First-principles data

crystal; case; method; remark; result
reaction Si2H6* → 2 SiH3* on Co/Si-terminated CoSi(100) precovered with 13.7 Si per nm²; 1.17 nm² surface supercell; r2SCAN+rVV10//rev-vdW-DF2; "the same calculation in rev-vdW-DF2 missed its lab check on clean surfaces' barriers; the slab's lower magnetic state isn't used"; "transition-state energy relative to the adsorbed reactant 0.96 eV; reverse activation energy relative to the separately adsorbed products 2.27 eV; apparent activation energy relative to the gas-phase reactant 0.56 eV"
As dangling bond backed by two Ga and one As, near the Al2O3/As-terminated GaAs(001) interface; 1.6 Å into the GaAs from interface 2, the lower As-terminated (001) face of GaAs against Al2O3, total charge 0, reaction: As-H + H2O → As-OH + H2; HISS; "one path at one site in one model; a route with other bond changes is lower; an end point may not be fully relaxed; more than one step, with one saddle converged; a lower spin state wasn't relaxed; not checked against measurements"; transition-state energy E_TS referenced to the isolated neutral passivated dangling bond and H2O(g) 2.28 eV
intergranular diffusion of H along the Σ5 (310)[001] symmetrical tilt boundary in fcc Cu; -; PBEsol; the same calculation in r2SCAN missed its lab check; "H interstitial migration barrier along [001] 0.22 eV; H interstitial migration barrier along [1-30] 0.21 eV"
the reaction CH3OH* + Br* → CH3O* + HBr* on Mo(321) precovered with 6.3 Br per nm²; 1.11 nm² cell; harmonic transition-state theory on optB88-vdW//rev-vdW-DF2; the same calculation in rev-vdW-DF2 missed its lab check on clean surfaces' barriers; "log10 of the forward rate constant in s⁻¹ at 200 °C, per site at unit coverages 5.8; log10 of the forward rate constant in s⁻¹ at 300 °C, per site at unit coverages 7.0; log10 of the forward rate constant in s⁻¹ at 400 °C, per site at unit coverages 7.8; log₁₀(k_−1/s⁻¹), reverse step, per site with θ = 1 for each reacting adsorbate, T = 300 °C 9.5"
hydroxylated m-ZrO2(-111) slab with 4.5 bridge-bonded OH per nm² of surface; "N atom (bonded to 2 C and Hf, and to Zr of the surface; one of 2 alike) of intact adsorbed HfCp(NMe2)3, at a coverage of 0.75/nm²"; r2SCAN ΔSCF on r2SCAN+rVV10 geometries; "its lab check passed, but had no case like this; partly dissociated, with a bond stretched by over 18%; at best metastable, as a reacted form is lower; a bond of the surface opens"; N 1s BE (vs. E_vac of the adsorbate-free surface, one-point calibration to experiment) 402.51 eV
amorphous phase of In-Ga-Zn-O with 4:1:1 cation stoichiometry; "In atom (neighbours O at 2.04, 2.04, 2.07, 2.33 and 2.48 Å; nearest metal In at 3.25 Å; 2.59 Å from the defect) at an O vacancy (charge +2; the missing O was bonded to 4 In; nearest metals In at 2.0 Å, In at 2.6 Å, In at 2.6 Å, In at 2.7 Å and In at 3.6 Å)"; r²SCAN; "such values missed their lab check, which had only other elements; a learned potential made the glass; includes a lasting rearrangement of the glass"; "¹¹⁵In nuclear quadrupole coupling constant (C_Q) 318 MHz; η (EFG) 0.61"
Al(N(CH3)2)3 adsorbed on Al/Sc-terminated Al3Sc(111) precovered with 2.0 (MeCp) per nm²; 2.03 nm² cell; rev-vdW-DF2; the surface itself rearranges; "ΔWF on adsorption -0.10 eV; maximum harmonic vibrational wavenumber of the adsorbate 3104 cm^-1"
Si3H8_ads + F_ads → SiH3SiH2SiH2_ads + HF_ads on mixed Si/Ti-terminated C54-TiSi2(131) (a < b < c); -; r2SCAN+rVV10//rev-vdW-DF2; "the same calculation in rev-vdW-DF2 missed its lab check; only an estimate, as no saddle converged; further bonds break past the saddle"; E_act vs. separately adsorbed reactants 2.14 eV
entrance-channel complex of the gas-phase Ta(CH3)3Cl2 + OH → Ta(CH2)(CH3)2Cl2 + H2O abstraction; doublet spin state; ωB97X-D3(BJ); -; "entropy minus the summed entropies of the isolated reactants, all at 1 bar and 298 K -124.9 J/(mol K); length of the additional Ta-O bond between the two reactants 1.86 Å; Mayer bond order (MBO) of the additional Ta–O bond linking the reactants 1.21; overall charge on the first reactant's atoms by Hirshfeld (stockholder) partitioning 0.10 e; net spin population on the first reactant fragment 0.98"
bare β-Mo2N(001); ordered monolayer of the amine C18H39N (R-NH2 → RNH2*, R = octadecyl), 5.54 molecules per nm², 1 per cell; r2SCAN+rVV10 on rev-vdW-DF2 geometries; "not checked against measurements; r2SCAN+rVV10's magnetism here may be an artefact; the uncoated surface has a lower, rebuilt form"; ΔE_rxn per molecule (vs uncoated surface + gas, negative if favourable) -2.54 eV
Rh(acac)(cod) adsorbed on Rh(211); acac: acetylacetonate, cod: 1,5-cyclooctadiene; r2SCAN+rVV10//rev-vdW-DF2; "the same calculation in rev-vdW-DF2 missed its lab check on binding energies; the slab's lower magnetic state isn't used"; "harmonic Gibbs free energy of adsorption at 10 Pa and 200 °C -2.86 eV; harmonic Gibbs free energy of adsorption at 10 Pa and 300 °C -2.55 eV; harmonic Gibbs free energy of adsorption at 10 Pa and 400 °C -2.24 eV"
the reaction Al(C2H5)3* → Al(C2H5)2* + C2H5* on Al/Rh-terminated RhAl(110) precovered with 5.9 Cl per nm²; 1.01 nm² cell; harmonic transition-state theory on RPBE//rev-vdW-DF2; "the layer rearranges into a higher form than its reference, and a lower one may exist; it may split as it lands; the saddle has no imaginary mode on a rigid slab; may be too fast, as any rise to the separated fragments isn't counted; the reactant is unbound in this method, so this means little"; "base-10 logarithm of the forward reaction rate constant in s⁻¹ at 200 °C 10.1; base-10 logarithm of the forward reaction rate constant in s⁻¹ at 300 °C 10.5; base-10 logarithm of the forward reaction rate constant in s⁻¹ at 400 °C 10.8"